Crystal	Case	Method	Remark	¹⁷O quadrupolar coupling constant C_Q [MHz]
amorphous phase of InGaZnO₄ (270 K/ps quench)	O atom (bonded to 1 In, 1 Ga and 2 Zn; 2.99 Å from the defect) at an O vacancy (charge +2; the missing O was bonded to 2 In and 2 Zn; nearest metals Zn at 1.6 Å, Zn at 1.9 Å, In at 2.5 Å, In at 2.6 Å and Ga at 3.0 Å)	HSE06 on r2SCAN geometries	such values missed their lab check; a learned potential made the glass; includes a lasting rearrangement of the glass	-3.27
amorphous In-Ga-Zn oxide (In:Ga:Zn = 2:1:1)	O atom (bonded to 3 In and 1 Ga; to 2 In and 1 Ga without the defect; 2.68 Å from the defect) at interstitial H (charge -1; as H on metal; nearest metals In at 1.8 Å, Ga at 2.4 Å, In at 2.6 Å, In at 3.2 Å and Zn at 3.4 Å)	HSE06 on r2SCAN geometries	such values missed their lab check; a learned potential made the glass; usually not the lowest form at this charge; includes a lasting rearrangement of the glass	4.33